Simulation summary

Calculations on a loss peak (mostly the C-H stretch of CH2 bonded to C and N) in the infrared difference spectrum (after less before, reacting groups only, field normal to the surface, 20 cm-1 line width) of the step O-Hf(NEtMe)(OH)2* + H2O → O-Hf(OH)3* + HNEtMe (earlier: Hf(NEtMe)4 binds at O-H and loses NEtMe as HNEtMe, then H2O replaces the grafted group's NEtMe with OH, releasing HNEtMe (twice)) on α-cristobalite SiO2(101) slab bearing 4.9 single silanols (≡Si-OH) per square nanometer of surface (simulation cell of 1.6 nm²) with r2SCAN+rVV10 (remark: such values missed their lab check in r2SCAN+rVV10; the product may have lower forms) yield a harm. freq. of 2953 cm^-1.
With r2SCAN on HSE06 geometries, we obtain for O_i–Mg_Si in β-silicon nitride (charge -1, spin 1/2, about Cs symmetry, nucleus: Mg with 4 N at 1.91 to 2.22 Å and 1 O at 2.25 Å, part of the defect, 2.25 Å from the atom with the most spin) (remark: the isotropic part lacks core polarization) a ²⁵Mg isotropic hyperfine coupling constant of 2.00 MHz and an anisotropic ²⁵Mg hyperfine coupling constant b (A∥ = a + 2b) of -0.21 MHz.
Calculations on the reaction O(surface) + 2 HCl(g) → 2 Cl(surface) + H2O(g) on hexagonal La2O3(0001), originally bare, after O-to-Cl substitution of 3.3 O per nm² at 2 Cl per replaced O (cell area 1.20 nm²) with rev-vdW-DF2//r2SCAN+rVV10 (remark: not checked against measurements; a rebuilt layer, which a real surface needn't reach) yield a mean differential reaction energy over the range from zero to this coverage of -2.79 eV and a ΔEr averaged over the coverage interval starting at 1.7 nm⁻² and ending at this coverage of -3.23 eV.
Calculations on AlCl3 on Al/Co-terminated CoAl(110) with 6.6 preadsorbed Cl atoms/nm² (A = 0.91 nm²) with rev-vdW-DF2 (remark: this method missed its lab check on clean surfaces; the layer rearranges into a higher form than its reference, and a lower one may exist; an adsorbed state may be short-lived) yield an adsorption energy E_ads (negative = bound) of -0.95 eV.
With RPBE, we obtain for TaAl3 [I4/mmm] (D022 structure, in shear on (001) along [110], other stresses relaxed) (remark: past the first instability in r2SCAN) a shear component of the Cauchy stress at an imposed shear strain of 21% of 14.6 GPa, a shear component of the Cauchy stress at an imposed shear strain of 24.5% of 14.8 GPa, a shear component of the Cauchy stress at an imposed shear strain of 28% of 14.7 GPa, a shear component of the Cauchy stress at an imposed shear strain of 31.5% of 14.6 GPa and a shear component of the Cauchy stress at an imposed shear strain of 35% of 14.2 GPa.
With r2SCAN+rVV10, we obtain for the reaction SiH2Cl2(g) → SiH2Cl* + Cl* (dissociative adsorption) at the two atoms of one dimer (bare Ge and bare Ge) on otherwise H-terminated Ge0.875Sn0.125(001)-(2×1), coherently strained to Ge (−1.9% strain) (surface supercell of 2.56 nm²) (remark: one random arrangement of the alloy) a Si-Ge bond length of the newly formed bond in the product of 2.37 Å and a Cl-Ge bond length of the newly formed bond in the product of 2.20 Å.
Calculations on an In atom (bonded to 5 O; 2.99 Å from the defect) at an O vacancy with one H 3.4 Å away (charge -1; as H on metal; the missing O was bonded to 3 In and 1 Zn; the metals nearest to the vacant site are In at 1.7 Å, Zn at 2.0 Å, Zn at 2.2 Å, Zn at 2.7 Å and Zn at 3.0 Å) in amorphous InZnO_x (In/Zn = 1/3) with HSE06 on r2SCAN geometries (remark: such values missed their lab check, which had only other elements; a learned potential made the glass; it may ionize in a larger cell; metals trap two of the electrons, and in HSE06 such forms are almost never as stable as charge +1) yield a ¹¹⁵In C_Q of 187 MHz.
Calculations on Ru_i in ZrSiO4 (zirconium orthosilicate) [I4_1/amd, tetragonal] (under the most favourable growth conditions for the dopant, Δμ_Ru = 0 eV relative to the elemental phase) with r2SCAN with HSE06 band edges (remark: a lower state may be missing; an unsure finite-size correction; not checked against measurements) yield a formation energy at the VBM for charge state +5 of -4.39 eV, a formation energy at the VBM for charge state +4 of -4.02 eV and a formation energy at the VBM for charge state +3 of -3.44 eV.
Calculations on B on N's site next to Be on B's site in h-BN [P63/mmc] (at the measured lattice, charge 0, spin 1/2, about Cs symmetry, nucleus: B with 2 B at 1.59 Å, part of the defect and with the most spin) with r2SCAN on HSE06 geometries (remark: in a test radical the isotropic part was over 25% off the all-electron value) yield an isotropic ¹¹B hyperfine coupling constant of 103 MHz and a ¹¹B anisotropic hyperfine constant b (A∥ = a + 2b) of 35.2 MHz.
Calculations on Sn at the Rh/TaN coincidence phase boundary, (111) plane of Rh against the Ta-terminated (0001) plane of WC-type TaN (area per solute 1.00 nm², supercell with 16:13 surface cells, rotation angle 13.9°, in-plane strains in TaN of 1.5% and 1.5%) with r2SCAN (remark: not checked against measurements; an idealized interface, with no sites tried inside the TaN; the host has moments that may be an artifact; the conductor would break within itself first) yield a solute segregation energy to the free TaN fracture surface relative to a substitutional site in bulk Rh (negative if bound) of -0.52 eV.
Calculations on Ge on Zn's site in zinc-blende ZnS [F-43m] (net spin 0 μB at charge +2 and 1 μB at charge +1) with HISS + one-dimensional multiphonon theory with HSE06 coupling (remark: from an extrapolated curve; other routes probably dominate; such values missed their lab check badly, and real capture can be far faster) yield an electron capture cross section by direct multiphonon emission at room temperature for the defect in charge state +2 of 2.3e-16 cm².
Calculations on the gas-phase dissociative ionization e⁻ + S(OH)(OtBu) → S(OH)⁺ + OtBu + 2 e⁻ with ωB97M-V//ωB97X-D3(BJ) (remark: not checked against measurements) yield a thermodynamic threshold energy at 0 K of 12.26 eV.